Calculated properties

## SrCl2 (R-3m)
PET-OMat-S+D3(BJ) (machine-learned potential) results
Hill shear modulus: 15.05 GPa
Hill-averaged Young's modulus: 36.70 GPa
C11: 41.24 GPa
C12: 14.01 GPa
C13: 14.67 GPa
C33: 29.30 GPa
experiment: SrCl2 (fluorite, Fm-3m): shear modulus = 14.69 GPa (300 K, Hill average from single-crystal constants, resonance)